Calculated properties

1. gaseous Bi(NMe2)3, name: tris(dimethylamido)bismuth: binary-encounter-Bethe (BEB) theory on Hartree-Fock orbitals with an ωB97M-V threshold (remark: this method missed its lab check) peak total electron-impact ionisation cross-section 28.0 Å²